Computed values

Formula; Space group; Method; Result
Al1 Ga3 Sc2; P63/mmc, no. 194; r²SCAN; "mean Bader charge (Sc) 1.37 e; mean Bader charge (Ga) -1.08 e; mean Bader charge (Al) 0.52 e"
Au2 Ta1 V2; I4/mmm, no. 139; r²SCAN; "electrons per atom (filled shells, Ta 5d) 4.1; band centre from the Fermi level (filled shells, Ta 5d) -2.38 eV; electrons per atom (filled shells, V 3d) 3.9; band centre from the Fermi level (filled shells, V 3d) -1.95 eV; electrons per atom (filled shells, Au 5d) 9.6; band centre from the Fermi level (filled shells, Au 5d) -5.06 eV"
copper thiochromite; Fd-3m, no. 227; r²SCAN; states at the Fermi level 0.28 per eV per atom
Bi2Sn3S6; C2/m; r2SCAN+rVV10; "elastic constant (C11) 53.1 GPa; elastic constant (C12) 32.0 GPa; elastic constant (C13) 21.6 GPa; elastic constant (C22) 89.0 GPa; elastic constant (C23) 21.4 GPa; elastic constant (C33) 59.2 GPa"
Br4 Cl2 K2 U1; C2/m, no. 12; r2SCAN+U; mean electron effective mass 13.00 electron masses
Ni2ZnGe2; P-3m1; r²SCAN; "field gradient Vzz (Ni) 2.73 ×10²¹ V/m²; field gradient's asymmetry (Ni) 0.00; quadrupole coupling size (Ni) 10.7 MHz; highest NQR line (Ni) 5.35 MHz; field gradient Vzz (Zn) 8.40 ×10²¹ V/m²; field gradient's asymmetry (Zn) 0.00"
Ru2 Y5 Zn1; I4/mcm, no. 140; r²SCAN; "mean Bader basin volume (Y) 19.0 Å³; mean Bader basin volume (Ru) 32.3 Å³; mean Bader basin volume (Zn) 35.6 Å³"
Ga2 Ir2 Rh1 Sn1 Y3; Amm2, no. 38; r²SCAN; formation energy -0.9 eV per atom
Te3 V2; C2/m, no. 12; r2SCAN+rVV10; "hole mass (along b) 0.22 m_e; hole mass (at 2° from a) 2.5 m_e; hole mass (at 2° from the normal to the ab plane) 16 m_e"
Ce1 Cl9 Cs3 Li2; P-3m1, no. 164; r2SCAN+rVV10; formation energy -2.3 eV per atom
Cs2 F12 K1 Mn3; C2/c, no. 15; r2SCAN+U shifted to the HSE06 gap; "refractive index at 589 nm (nearly perpendicular to the bc plane) 1.55; refractive index at 589 nm (along b) 1.56; refractive index at 589 nm (at 10° from c) 1.59"
Ga1 Ni6 Ta1; P-6m2, no. 187; r²SCAN; states at the Fermi level 0.42 per eV per atom